Computed values

At the harmonic transition-state theory on RPBE//rev-vdW-DF2 level, the bond-breaking step MoBr₄* → MoBr₃* + bromine adatom on molybdenum (110) with a preadsorbed C₂H₅ density of 3.6 nm⁻² (1.12 nm² cell) (remark: the saddle has no imaginary mode on a rigid slab; an earlier saddle may be higher; may be too fast, as any rise to the separated fragments isn't counted; further bonds break past the saddle) shows a log10 of the reactive uptake coefficient at 300 °C, excluding site blocking by the layer of 0.0.

According to harmonic transition-state theory on rev-vdW-DF2, the reaction HCOOH* → HCO* + OH* on Ru(0001) precovered with 1.3 hfac per nm² (1.59 nm² cell, hfac: hexafluoroacetylacetonate) (remark: this method missed its lab check on clean surfaces' barriers; any barrier to entering the layer is left out) has a log10 of the reactive uptake coefficient at 300 °C, excluding site blocking by the layer of 0.0.